{"compound": "GaPtZr4(100) surface", "space_group": "I422, no. 97", "system": "13.3 Å thick", "method": "r²SCAN+SOC", "electron work function [eV]": 3.20}
{"compound": "AgAuSb", "space_group": "F-43m, no. 216", "system": "neutral carbon interstitial, 24 atoms per supercell, pure elements as reference", "method": "r2SCAN", "formation energy [eV]": 5.35}
{"compound": "Mo4SSe5Te2", "space_group": "P3m1", "system": "neutral Mo vacancy (site 3 of 4), 36-atom cell", "method": "r²SCAN+D3(BJ)", "remark": "doubtful: the moment doesn't fit the electron count, so bands are partly filled on this k-mesh", "calculated HOMO-LUMO energy gap ΔEHL [eV]": 0.000}
{"compound": "Nb2Mo3WCr2N4", "space_group": "I4mm", "method": "SevenNet-l3i5 (machine-learned potential)", "average volume per atom [Å³/atom]": 12.0}
{"compound": "PtLaBN(100) surface", "space_group": "P4/nmm, no. 129", "system": "9.5 Å thick", "method": "r²SCAN+SOC", "calculated Eg [eV]": 0.00, "experimental value": "bulk PtLaBN (P4/nmm): band gap = 0 eV (a metal, no gap)"}
{"compound": "MnAg2SiS4", "space_group": "I-42m, no. 121", "method": "PBEsol", "hole effective mass (harmonic mean over directions) [m_e]": 1.139, "GH [GPa]": 17.65, "Hill Young's modulus EH [GPa]": 48.89, "elastic stiffness coefficient c11 [GPa]": 84.76, "elastic stiffness coefficient c12 [GPa]": 63.23, "elastic stiffness coefficient c13 [GPa]": 62.15}
{"compound": "NaCsPH(11-20) surface", "space_group": "P3m1, no. 156", "system": "10.2 Å thick", "method": "r2SCAN", "valence band maximum below the vacuum level [eV]": 2.88}
{"compound": "GaCuSrSi2", "space_group": "I-4m2, no. 119", "system": "neutral carbon interstitial, 25 atoms per supercell, pure elements as reference", "method": "PET-MAD-S 1.6 (machine-learned potential)", "remark": "doubtful", "formation energy [eV]": 1.66}
{"compound": "Li7AuN2", "space_group": "Cmmm", "system": "neutral Au vacancy, 40-atom cell", "method": "PBEsol", "remark": "doubtful", "total magnetic moment per cell [μB]": 0.481, "max. atomic spin moment ms [μB]": 0.014}
{"compound": "ilmenite-type CuVO3", "space_group": "R-3", "system": "Ta substituting for Cu, 1 in 8", "method": "PBEsol", "remark": "doubtful: the cell isn't fully relaxed", "total magnetic moment per cell [μB]": 4, "max. atomic spin moment ms [μB]": 0.678}
{"compound": "Y4As3Te", "space_group": "Pmmm, no. 47", "system": "phosphorus substituting for tellurium, 1-in-4 replacement", "method": "PBEsol", "electronic DOS in a window of about ±0.4 eV centered on the Fermi energy [states/eV per atom]": 0.207}
{"compound": "AlFe2MnNb2", "space_group": "Cmcm, no. 63", "method": "HSE06", "remark": "doubtful", "formation energy referenced to the P63/mmc phases of Nb2Mn3Al and Nb2Fe3Al [meV per atom]": 40.01}